According to LDA, the hexagonal Pt3U (0001) surface (9.9 Å thick) has a surface energy γ of 1.6 J/m^2.
According to HSE06, CuAgZnBr4 (P222) has a calculated band-gap energy of 2.8 eV.
According to PBEsol, a neutral Ta vacancy (14-fold site) in Ta3W4 (I4/mmm) (35-atom cell) has a near-Fermi-level density of states (DOS, window half-width ≈ 0.4 eV) of 0.645 states/eV per atom.
According to HSE12s, a neutral C interstitial in Ti5NbCN5 (P3m1) (48-atom cell) has a near-Fermi-level density of states (DOS, window half-width ≈ 0.4 eV) of 0.302 states/eV per atom.
According to PBEsol, the (100) surface of AlSnS2 (I4/mcm) (15.6 Å film) has an E_vac − EF of 4.1 eV.
According to r2SCAN, Y2SrF8 (C2/m) has a cell volume per atom of 13 Å³ per atom.
At the SevenNet-0 (machine-learned potential) level, Y3MnAl3Si2 (P-62m) shows a second-order elastic constant C44 of 43.53 GPa, a maximum zone-centre vibrational frequency of the computational cell of 243.1 cm⁻¹, a Hill-averaged Poisson ratio of 0.310, a vL (polycrystal) of 5.055 km s⁻¹, a transverse wave speed cT in a polycrystalline solid of 2.652 km s⁻¹ and a Debye temperature derived from elastic moduli of 329.7 K.
At the HSE06 level, the MgCa4 (1 1 0) surface (I4/m) (20.3 Å thick) (remark: doubtful: it includes the strain energy of another functional's geometry) shows a surface energy γ of 0.5 J/m^2.
According to r2SCAN, Mn substituting for Ti in TiAl2 (P63/mmc) (1 in 12) has a near-Fermi-level density of states (DOS, window half-width ≈ 0.4 eV) of 0.413 states/eV per atom, a near-EF spin polarization of 3.20 %, a net spin magnetic moment per cell of 2.114 Bohr magnetons and a max. atomic spin moment ms of 3.847 Bohr magnetons.
At the HSE06 level, NdLa3S4F4 (I4mm) shows a calculated band-gap energy of 2.3 eV.
At the r²SCAN+SOC level, the Al2Rh6B (1 1 1) surface (Fm-3m) (4.5 Å thick) shows a surface energy γ of 2.2 J/m^2.
According to r2SCAN, MgPbP2 (I-42d) has a calculated band-gap energy of 0.8 eV.
According to r2SCAN, the TiSc4N5 (1 1 0) surface (I4/mmm) (6.6 Å thick) has a surface energy γ of 1.4 J/m^2.
According to r2SCAN, WMo2V8Hf (P3m1) has a density ρ of 9.105 g/cm³, an average nearest-neighbor distance ⟨dNN⟩ of 2.605 Å, a length of lattice vector a of 5.008 Å, a c lattice constant of 8.076 Å, a mean bond length at the W site for 16-fold coordination of 2.933 Å and a mean bond length at the Mo site for 16-fold coordination of 2.955 Å.
At the r²SCAN+D3(BJ)-ATM+SOC level, BiCa2F (P4/nmm) shows a conduction-band effective mass of 0.87 m0.
According to LDA, AlB3N2P2 (Cm) (remark: doubtful) has a directionally averaged hole effective mass (harmonic mean) of 0.567 m0.
According to vdW-DF2, PtSn2NbS8 (P2/m) has a heat of formation of -0.6 eV/atom.
At the r²SCAN+SOC level, NbTa2O6 (P4_2/mnm) shows a near-Fermi-level density of states (DOS, window half-width ≈ 0.4 eV) of 0.292 states/eV per atom.
According to PBEsol, Zr5Se7O (R3m) has a heat of formation of -1.6 eV/atom.
At the HSE06 level, the point defect Ti(Pt)⁰ (site 1 of 4) in Pd2Pt9Ti (P4/mmm) (supercell size: 24 atoms, reference: pure elements) (remark: doubtful: it includes the strain energy of another functional's geometry) shows a formation enthalpy of -1.0 eV.
According to vdW-DF-cx, NbTi2Ge2 (P4/mbm) has a near-Fermi-level density of states (DOS, window half-width ≈ 0.4 eV) of 0.558 states/eV per atom.
At the r2SCAN level, RuCr4 (I4/m) shows a length of lattice vector a of 6.426 Å, a c lattice constant of 2.849 Å, a density ρ of 8.724 g/cm³, an average nearest-neighbor distance ⟨dNN⟩ of 2.459 Å and a mean bond length at the Ru site for 14-fold coordination of 2.664 Å.
At the SevenNet-l3i5 (machine-learned potential) level, Sn2VBaF8 (P-1) shows a cell volume per atom of 17 Å³ per atom.
According to MGGAC, Al3Co3NbTa2Li3 (Imm2) (remark: doubtful) has a conduction-band effective mass of 0.37 m0.